When C3 Hf2 Si1 (Cm) (same cell size and shape as Ge<sub>2</sub>SiC<sub>3</sub>) is calculated with PW91, the density of states within about 0.2 eV of the Fermi level is 0.549 states/eV per atom.
When AgAlO<sub>2</sub> (silver aluminium oxide) (P4/mmm) (same cell size and shape as AuAlO<sub>2</sub>) is calculated with vdW-DF-cx, the density of states within about 0.2 eV of the Fermi level is 0.154 states/eV per atom and the mean Fermi velocity is 2.552 10⁵ m/s.
When Ga1 In2 Se1 Te2 (Immm) (at p = 1 GPa) is calculated with r²SCAN, the density of states within about 0.2 eV of the Fermi level is 0.337 states/eV per atom.
We ran optB86b-vdW on Ag1 Te2 Y1 (P4/mmm) (at p = 1 GPa) and found that its density of states within about 0.2 eV of the Fermi level is 0.302 states/eV per atom and its mean Fermi velocity is 5.059 10⁵ m/s.
We ran PBE on Y2BiO2 (I4/mmm) (+1.5% biaxial strain in the (001) plane, other dimensions held) (remark: doubtful) and found that its density of states within about 0.2 eV of the Fermi level is 0.127 states/eV per atom.
When B2 In1 Mn2 (Cmmm) is calculated with LDA, the density of states within about 0.2 eV of the Fermi level is 0.752 states/eV per atom.
We ran PBEsol on C1 Ge1 Si1 Sn1 (R3m) (-1% uniaxial strain parallel to [0001]) and found that its density of states within about 0.2 eV of the Fermi level is 0.044 states/eV per atom, its energy relative to the unstrained cell is 1.244 meV/atom and its uniaxial stress, positive in tension is -2.149 GPa.
When Ag1 Ca2 Co1 (P4/mmm) (+2% isotropic strain within the (001) plane) is calculated with revPBE, the density of states within about 0.2 eV of the Fermi level is 1.147 states/eV per atom, the mean Fermi velocity is 2.214 10⁵ m/s, the spin polarisation near the Fermi level is -67.24 %, the largest spin moment on one atom is 1.326 μB, the energy relative to the unstrained cell is 3.832 meV/atom and the mean in-plane stress, positive in tension is 1.121 GPa.
When MnCoB2 (Pmn21) (+0.5% uniaxial strain along [100]) is calculated with PBEsol, the density of states within about 0.2 eV of the Fermi level is 0.514 states/eV per atom, the spin polarisation near the Fermi level is -47.38 %, the largest spin moment on one atom is 1.656 μB, the energy relative to the unstrained cell is 0.213 meV/atom and the uniaxial stress, positive in tension is 1.825 GPa.
We ran vdW-DF-cx on As1 Cd1 Cl1 Pb1 (P3m1) (at p = 4.5 GPa) and found that its density of states within about 0.2 eV of the Fermi level is 0.198 states/eV per atom.
When NbPtS4 (C2/m) is calculated with r²SCAN, the density of states within about 0.2 eV of the Fermi level is 0.598 states/eV per atom.
When CdGePSb (R3m) (on the lattice of CdGePAs) is calculated with PBE (remark: doubtful), the density of states within about 0.2 eV of the Fermi level is 0.515 states/eV per atom.
We ran PBEsol on Ag2 F1 Te2 Y1 (Cmmm) and found that its density of states within about 0.2 eV of the Fermi level is 0.224 states/eV per atom.
When rock-salt InAs (Fm-3m) (+0.8% uniaxial strain along [110]) is calculated with WC, the density of states within about 0.2 eV of the Fermi level is 0.565 states/eV per atom and the mean Fermi velocity is 8.441 10⁵ m/s.
We ran r2SCAN+rVV10 on ordered MoS<sub>1.5</sub>Se<sub>0.5</sub> (P3m1) and found that its density of states within about 0.2 eV of the Fermi level is 0.411 states/eV per atom.
We ran LDA on CaSi<sub>2</sub> (calcium disilicide) (Fm-3m) and found that its density of states within about 0.2 eV of the Fermi level is 0.433 states/eV per atom, its mean Fermi velocity is 6.146 10⁵ m/s and its energy relative to the R-3m structure is 838.9 meV/atom.
When cubic zirconium(III) nitride (under uniaxial strain of +2.25% in the [001] direction, other dimensions fixed) is calculated with rev-vdW-DF2, the density of states within about 0.2 eV of the Fermi level is 0.344 states/eV per atom, the mean Fermi velocity is 9.877 10⁵ m/s, the energy relative to the unstrained cell is 9.820 meV/atom and the uniaxial stress, positive in tension is 10.85 GPa.
When Fe2O3 (R-3c) (-1% biaxial strain in the (0001) plane) is calculated with PBEsol, the density of states within about 0.2 eV of the Fermi level is 0.794 states/eV per atom, the spin polarisation near the Fermi level is -97.79 %, the largest spin moment on one atom is 0.932 μB, the energy relative to the unstrained cell is 2.091 meV/atom and the mean in-plane stress, positive in tension is -3.343 GPa. In the lab, unstrained Fe2O3 (hematite, R-3c) shows an ordered moment of 4.9 μB (for Fe, bulk).
We ran LDA on ordered TiSi<sub>0.5</sub>Ge<sub>0.5</sub> (P-6m2) (remark: doubtful) and found that its density of states within about 0.2 eV of the Fermi level is 0.491 states/eV per atom.
We ran revTPSS on MoAs<sub>2</sub> (molybdenum diarsenide) (C2/m) (+1.8% shear deformation between [001] and [010]) and found that its density of states within about 0.2 eV of the Fermi level is 0.348 states/eV per atom.
When Co1 Cu1 Ga1 Ni1 (F-43m) is calculated with RPBE, the density of states within about 0.2 eV of the Fermi level is 1.354 states/eV per atom, the mean Fermi velocity is 2.256 10⁵ m/s, the spin polarisation near the Fermi level is -66.65 % and the largest spin moment on one atom is 1.188 μB.
When Co4 Fe5 Pt1 (P4/mmm) is calculated with LDA, the density of states within about 0.2 eV of the Fermi level is 0.877 states/eV per atom, the spin polarisation near the Fermi level is -56.72 % and the largest spin moment on one atom is 2.689 μB.
When Al1 As1 B2 P2 (P3m1) (+1% isotropic strain within the (10-10) plane) is calculated with r²SCAN, the density of states within about 0.2 eV of the Fermi level is 0.100 states/eV per atom, the energy relative to the unstrained cell is 2.693 meV/atom and the mean in-plane stress, positive in tension is 2.760 GPa.
When TaWCSi (R3m) is calculated with LDA, the density of states within about 0.2 eV of the Fermi level is 0.731 states/eV per atom and the mean Fermi velocity is 4.117 10⁵ m/s.